Within LAK on r2SCAN geometries, a Zn atom (bonded to 4 O; 3.30 Å from the defect) at an O vacancy (charge 0; the missing O was bonded to 1 In and 2 Ga; nearest metals Ga at 1.6 Å, Ga at 1.8 Å, In at 2.5 Å, Ga at 3.0 Å and Zn at 3.2 Å) in a-InGaZnO (In:Ga:Zn = 1:3:2) (remark: such values missed their lab check; a learned potential made the glass) is found to have a ⁶⁷Zn NQCC (C_Q) of -23.3 MHz.
A Ta dopant on a Ga site (Ta(Ga)) in cubic GaAs (spin-polarized, total moment 1 μB at charge state +1 and 2 μB at charge state 0) was studied in DD-r2SCAN (remark: such values missed their lab check), where its vertical emission energy for radiative electron capture at charge state +1 equals 0.74 eV, its vertical electron photoionization energy of the defect in charge state 0 equals 0.93 eV, its vertical luminescence energy for valence-band hole capture, initial defect charge 0 equals 0.42 eV and its vertical optical transition energy for hole ionization at q = +1 equals 0.61 eV.
Within a mean-field microkinetic model on RPBE//rev-vdW-DF2 (worse than guessing on published processes), thermal ALD of Cu on Cu(111) from [CuCl]3, then SiH4 (doses: 10 Pa for 2 s then 100 Pa for 10 s, with 5 s purges) (remark: this model missed its lab check; growth may be false or begin too cold, as the functionals may put it too far downhill; some by-products' volatility is assumed; unlimited, CVD-like growth from an endless supply of gas; growth counts as unlimited only by its amount, and may be saturated) is found to have a net number of Cu atoms deposited per unit area per cycle at 300 °C of 32 atoms/nm².
Within r2SCAN, Mg on Hf's site next to Sn on Hf's site in monoclinic HfO2 (P21/c) (in its lowest form at each charge) (remark: the pair may not be bound; not checked against measurements) is found to have a relaxation volume ΔV_rel of the -4 charge state, Fermi energy at the valence band edge of 20.5 Å^3, a relaxation volume at charge -4, Fermi level at the bottom of the conduction band of 17.0 Å^3, a linear strain dependence of the formation energy under in-plane biaxial tension on (001), defect charge -4, Fermi level pinned at the valence band edge of -328 meV/% and a strain coefficient of the formation energy for uniaxial stress along [100], tension positive, charge state q = -4, EF = VBM of -272 meV/%.